A N_i center in 3C-carborundum (defect charge +1, spin magnetic moment 2 μB) was studied in r2SCAN, where its distance from N to C (the nearest C) equals 1.33 Å, its stretching force constant between N and C (the nearest C) equals 42.6 eV/Å², its distance from N to Si (the 2 nearest Si) equals 1.76 Å and its stretching force constant between N and Si (the 2 nearest Si) equals 14.5 eV/Å².